Relaxed structures from a DFT study of Mg on Ti's site next to interstitial H in TiO2 (I41/amd)

They can include metastable forms, forms that only their symmetry keeps from distorting, and reference structures, such as a clean host or a free molecule. Many lattices were held, and may come from another functional. Learned potentials proposed many of the starting structures, and made any amorphous part.

A supercell with the defect (1 H, 1 Mg, 48 O and 23 Ti atoms, charge -1), relaxed in r2SCAN:
73
Lattice="0 0 -9.5809 7.5551 -7.5551 0 -9.4438 -1.8888 4.7904" pbc="T T T"
Mg 3.777 -4.719 -8.37
Ti -0.001 -0.939 -8.38
O -1.883 -0.966 -7.979
O 1.808 -4.754 -7.899
O -3.776 -0.944 -6.404
O -0.009 -0.902 -6.393
O -0.069 -4.737 -6.339
O 3.774 -4.438 -6.267
Ti 1.899 -8.526 -5.988
Ti 1.736 -4.753 -5.989
Ti -1.971 -4.719 -5.977
Ti -1.902 -0.951 -5.995
O -1.949 -6.61 -5.566
O 1.955 -6.583 -5.593
O 5.597 -6.598 -5.592
O -5.692 -2.803 -5.61
O -1.907 -2.827 -5.577
O 1.818 -2.827 -5.574
O -1.86 -8.505 -4.007
O 1.884 -8.481 -4.018
O -5.665 -4.664 -4.041
O -1.895 -4.715 -3.988
O 1.843 -4.72 -3.975
O -1.867 -0.939 -4.018
Ti -1.908 -6.61 -3.594
Ti 1.905 -6.614 -3.598
Ti 5.641 -6.594 -3.584
Ti -5.667 -2.867 -3.618
Ti -1.888 -2.819 -3.588
Ti 1.901 -2.845 -3.591
O 0.02 -6.618 -3.167
O 3.788 -6.613 -3.199
O -7.559 -2.824 -3.175
O -3.776 -2.805 -3.187
O -0.01 -2.827 -3.174
O -3.698 -6.65 -3.105
O -1.821 -6.628 -1.552
O 1.919 -6.618 -1.603
O 5.674 -6.635 -1.606
O -5.67 -2.94 -1.603
O -1.886 -2.83 -1.602
O 1.88 -2.81 -1.61
H -5.663 -5.361 -1.367
Ti -3.626 -6.64 -1.201
Ti 0.081 -6.617 -1.194
Ti 3.807 -6.568 -1.151
Ti -7.561 -2.837 -1.194
Ti -3.778 -2.819 -1.194
Ti -0.003 -2.832 -1.198
O 3.778 -4.721 -0.888
O 0.05 -8.507 -0.789
O -3.725 -4.737 -0.784
O 0.026 -4.72 -0.779
O -3.802 -0.974 -0.817
O 0.007 -0.942 -0.789
O 3.794 -6.668 0.762
O -3.72 -6.624 0.82
O -0.01 -6.618 0.788
O -7.555 -2.832 0.791
O -3.781 -2.847 0.776
O 0 -2.83 0.792
Ti -0.002 -8.503 1.2
Ti -3.776 -4.713 1.183
Ti 0.019 -4.725 1.195
Ti -3.786 -0.913 1.176
O -1.881 -8.525 1.611
O 1.884 -8.514 1.605
O -5.674 -4.743 1.566
O -1.905 -4.717 1.636
O 0 -8.441 3.19
O -3.809 -4.681 3.188
Ti -1.878 -8.502 3.589
Ti -5.69 -4.775 3.623

A supercell with the defect (1 H, 1 Mg, 48 O and 23 Ti atoms, charge -1), relaxed in HSE06:
73
Lattice="0 0 -9.5809 7.5551 -7.5551 0 -9.4438 -1.8888 4.7904" pbc="T T T"
Mg 3.777 -4.72 -8.369
Ti -0.002 -0.94 -8.38
O -1.883 -0.963 -7.968
O 1.793 -4.75 -7.884
O -3.775 -0.929 -6.414
O -0.007 -0.917 -6.403
O -0.075 -4.726 -6.342
O 3.775 -4.461 -6.268
Ti 1.9 -8.529 -5.991
Ti 1.724 -4.752 -5.983
Ti -1.975 -4.719 -5.974
Ti -1.903 -0.952 -5.994
O -1.943 -6.611 -5.554
O 1.929 -6.58 -5.581
O 5.624 -6.599 -5.582
O -5.684 -2.795 -5.606
O -1.918 -2.826 -5.569
O 1.835 -2.825 -5.565
O -5.668 -4.652 -4.057
O -1.861 -8.507 -4.015
O 1.889 -8.478 -4.029
O -1.895 -4.715 -3.999
O 1.84 -4.717 -3.98
O -1.872 -0.94 -4.026
Ti -1.905 -6.611 -3.593
Ti 1.902 -6.614 -3.6
Ti 5.642 -6.593 -3.585
Ti -5.667 -2.865 -3.62
Ti -1.888 -2.819 -3.588
Ti 1.902 -2.842 -3.591
O 0.023 -6.618 -3.154
O 3.788 -6.611 -3.196
O -7.56 -2.823 -3.168
O -3.775 -2.809 -3.178
O -0.011 -2.823 -3.166
O -3.683 -6.649 -3.091
O -1.815 -6.618 -1.553
O 1.919 -6.622 -1.612
O 5.674 -6.628 -1.618
O -5.67 -2.924 -1.616
O -1.885 -2.84 -1.612
O 1.879 -2.809 -1.619
H -5.663 -5.389 -1.352
Ti -3.614 -6.64 -1.194
Ti 0.085 -6.617 -1.189
Ti 3.807 -6.564 -1.161
Ti -7.56 -2.836 -1.196
Ti -3.779 -2.816 -1.197
Ti -0.004 -2.832 -1.199
O 3.775 -4.721 -0.891
O 0.044 -8.507 -0.779
O -3.737 -4.739 -0.772
O 0.034 -4.719 -0.767
O -3.792 -0.98 -0.813
O 0.001 -0.942 -0.782
O 3.793 -6.677 0.742
O -3.721 -6.625 0.812
O -0.006 -6.618 0.782
O -7.556 -2.83 0.78
O -3.781 -2.848 0.767
O -0.005 -2.828 0.781
Ti -0.003 -8.504 1.201
Ti -3.775 -4.71 1.182
Ti 0.018 -4.722 1.197
Ti -3.785 -0.911 1.172
O -1.88 -8.522 1.621
O 1.885 -8.513 1.612
O -5.676 -4.739 1.576
O -1.909 -4.719 1.645
O -0.002 -8.452 3.18
O -3.809 -4.689 3.181
Ti -1.877 -8.504 3.589
Ti -5.692 -4.78 3.617

A supercell with the defect (1 H, 1 Mg, 48 O and 23 Ti atoms, charge -1), relaxed in PBEsol:
73
Lattice="0 0 -9.5809 7.5551 -7.5551 0 -9.4438 -1.8888 4.7904" pbc="T T T"
Mg 3.777 -4.72 -8.367
Ti -0.002 -0.94 -8.381
O -1.883 -0.968 -7.978
O 1.801 -4.759 -7.893
O -3.775 -0.935 -6.406
O -0.008 -0.907 -6.394
O -0.074 -4.723 -6.337
O 3.774 -4.437 -6.266
Ti 1.901 -8.525 -5.991
Ti 1.732 -4.751 -5.984
Ti -1.974 -4.721 -5.974
Ti -1.901 -0.953 -5.995
O -1.949 -6.61 -5.563
O 1.948 -6.582 -5.591
O 5.601 -6.6 -5.59
O -5.691 -2.8 -5.612
O -1.918 -2.827 -5.575
O 1.825 -2.826 -5.572
O -1.852 -8.506 -4.007
O 1.885 -8.481 -4.021
O -5.663 -4.659 -4.048
O -1.893 -4.717 -3.988
O 1.845 -4.72 -3.973
O -1.861 -0.941 -4.018
Ti -1.906 -6.61 -3.591
Ti 1.902 -6.614 -3.599
Ti 5.643 -6.596 -3.584
Ti -5.669 -2.864 -3.621
Ti -1.889 -2.819 -3.588
Ti 1.9 -2.843 -3.59
O 0.022 -6.621 -3.163
O 3.789 -6.62 -3.201
O -7.559 -2.826 -3.175
O -3.777 -2.806 -3.187
O -0.011 -2.831 -3.174
O -3.692 -6.66 -3.101
O 1.92 -6.619 -1.605
O 5.676 -6.632 -1.608
O -5.671 -2.935 -1.606
O -1.887 -2.834 -1.603
O 1.878 -2.802 -1.612
O -1.818 -6.616 -1.549
H -5.66 -5.347 -1.35
Ti -3.622 -6.642 -1.196
Ti 0.086 -6.616 -1.191
Ti 3.81 -6.572 -1.157
Ti -7.56 -2.837 -1.195
Ti -3.78 -2.822 -1.196
Ti -0.004 -2.833 -1.199
O 3.773 -4.721 -0.897
O 0.045 -8.506 -0.789
O -3.737 -4.737 -0.783
O 0.028 -4.719 -0.777
O -3.802 -0.976 -0.819
O 0 -0.942 -0.789
O 3.797 -6.672 0.755
O -3.719 -6.625 0.819
O -0.008 -6.618 0.789
O -7.556 -2.831 0.789
O -3.775 -2.848 0.774
O 0 -2.83 0.791
Ti -0.004 -8.503 1.2
Ti -3.776 -4.713 1.183
Ti 0.016 -4.723 1.198
Ti -3.786 -0.915 1.174
O -1.88 -8.526 1.612
O 1.885 -8.518 1.603
O -5.674 -4.741 1.566
O -1.907 -4.724 1.639
O 0.001 -8.441 3.188
O -3.811 -4.679 3.186
Ti -1.875 -8.503 3.59
Ti -5.692 -4.775 3.618

A supercell with the defect (1 H, 1 Mg, 48 O and 23 Ti atoms, charge -1), relaxed in RPBE:
73
Lattice="0 0 -9.5809 7.5551 -7.5551 0 -9.4438 -1.8888 4.7904" pbc="T T T"
Mg 3.777 -4.717 -8.367
Ti -0.001 -0.938 -8.381
O -1.882 -0.971 -7.994
O 1.814 -4.757 -7.912
O -3.775 -0.974 -6.395
O -0.01 -0.864 -6.383
O -0.067 -4.778 -6.327
O 3.773 -4.395 -6.257
Ti 1.899 -8.524 -5.984
Ti 1.739 -4.757 -5.991
Ti -1.972 -4.718 -5.976
Ti -1.9 -0.95 -5.997
O -1.984 -6.609 -5.574
O 2.004 -6.583 -5.603
O 5.55 -6.596 -5.602
O -5.717 -2.804 -5.62
O -1.877 -2.828 -5.588
O 1.772 -2.829 -5.583
O -1.851 -8.504 -4
O 1.873 -8.483 -4.005
O -5.657 -4.669 -4.035
O -1.902 -4.715 -3.972
O 1.843 -4.723 -3.967
O -1.857 -0.938 -4.014
Ti -1.916 -6.611 -3.594
Ti 1.907 -6.613 -3.598
Ti 5.638 -6.597 -3.583
Ti -5.67 -2.871 -3.619
Ti -1.886 -2.817 -3.587
Ti 1.9 -2.848 -3.591
O 0.018 -6.613 -3.18
O 3.788 -6.621 -3.204
O -7.557 -2.829 -3.179
O -3.778 -2.792 -3.2
O -0.01 -2.831 -3.179
O -3.708 -6.659 -3.113
O 5.675 -6.658 -1.595
O 1.92 -6.599 -1.594
O -5.67 -2.984 -1.59
O -1.886 -2.806 -1.59
O 1.881 -2.821 -1.601
O -1.824 -6.66 -1.542
H -5.664 -5.31 -1.378
Ti -3.632 -6.644 -1.2
Ti 0.082 -6.619 -1.201
Ti -7.562 -2.841 -1.191
Ti -3.78 -2.821 -1.195
Ti -0.004 -2.833 -1.197
Ti 3.811 -6.572 -1.145
O 3.795 -4.722 -0.899
O 0.079 -8.51 -0.8
O -3.685 -4.736 -0.793
O 0.008 -4.721 -0.791
O -3.83 -0.972 -0.827
O 0.027 -0.941 -0.799
O 3.797 -6.664 0.78
O -3.714 -6.626 0.835
O -0.017 -6.619 0.793
O -7.551 -2.834 0.805
O -3.786 -2.846 0.783
O 0.003 -2.831 0.806
Ti -0.002 -8.501 1.198
Ti -3.772 -4.713 1.18
Ti 0.02 -4.728 1.194
Ti -3.789 -0.914 1.178
O -5.672 -4.749 1.547
O -1.88 -8.532 1.599
O 1.884 -8.513 1.599
O -1.901 -4.712 1.632
O 0.002 -8.404 3.201
O -3.81 -4.651 3.195
Ti -1.874 -8.501 3.588
Ti -5.69 -4.774 3.62
